Simulation summary

MS1 predicts that LaYTl2S4 (P2/m) has a conduction-band effective mass of 1.27 m₀.

GAM predicts that Na$_{2}$TlNbO$_{4}$ (#121) has a conduction-band effective mass of 0.69 m₀.

SCAN+rVV10 gives Fe$_{3}$TiSi$_{2}$ (#164) (remark: doubtful) a conduction-band effective mass of 2.11 m₀.

LDA (VWN) gives TeAsI (P3m1) a conduction-band effective mass of 0.35 m₀.

PBEsol+SOC predicts that Cs$_{3}$ClBr$_{2}$ (#164) has a conduction-band effective mass of 0.37 m₀.

DFT-PBEsol gives ordered KNaS$_{0.5}$Te$_{0.5}$ (#99) a conduction-band effective mass of 0.25 m₀.

r2SCAN+D4 gives Li$_{2}$BaSiS$_{4}$ (#121) a conduction-band effective mass of 0.44 m₀.

DFT-r2SCAN predicts that tetragonal Cs4OBrI (I4mm, #107) has a conduction-band effective mass of 0.40 m₀.

DFT-HSE06 gives Cs$_{2}$KAu$_{3}$Br$_{6}$ (#12) a conduction-band effective mass of 0.56 m₀.

TM gives TlMgInI$_{2}$Br$_{4}$ (#5) a conduction-band effective mass of 0.80 m₀.

DFT-PBEsol predicts that ordered Ba$_{1.5}$Sr$_{0.5}$GeTe$_{4}$ (#6) (remark: doubtful: the gap is so narrow that the bands may be inverted) has a conduction-band effective mass of 0.41 m₀.

GAM predicts that RbNa2CuO2 (I4/mmm) (remark: doubtful: it relaxed to a cell whose proportions differ from the given one's by over 8%) has a conduction-band effective mass of 0.58 m₀.

DFT-r2SCAN gives Rb$_{2}$AgAlI$_{6}$ (#225) a conduction-band effective mass of 0.16 m₀.

DFT-PBEsol predicts that K$_{2}$GaO$_{2}$F (#164) has a conduction-band effective mass of 0.40 m₀.

DFT-PBEsol gives Mg2AgAlTe4 (I-42m) a conduction-band effective mass of 0.14 m₀.

DFT (LDA) predicts that BaTiN2 (P4/nmm) (remark: doubtful) has a conduction-band effective mass of 0.20 m₀.

DFT-PBEsol gives ordered BaScAgS$_{2}$Te$_{0.5}$Se$_{0.5}$ (#38) a conduction-band effective mass of 0.93 m₀.

DFT (LDA) predicts that MgSiO3 (R32) has a conduction-band effective mass of 0.40 m₀.

DFT (LDA) gives AuAlO$_{2}$ (#33) a conduction-band effective mass of 1.05 m₀.

BEEF-vdW predicts that Cd3PCl3 (Pm) has a conduction-band effective mass of 0.23 m₀.

EV93 gives KRbPdH$_{2}$ (#63) a conduction-band effective mass of 0.39 m₀.

DFT (LDA) gives CaZrO$_{3}$ (#63) a conduction-band effective mass of 0.74 m₀.

DFT-PBEsol predicts that Li$_{2}$MgCl$_{4}$ (#65) has a conduction-band effective mass of 0.40 m₀.

r2SCAN+D3(BJ)-ATM gives BaYAgS$_{2}$Se (#63) a conduction-band effective mass of 0.78 m₀.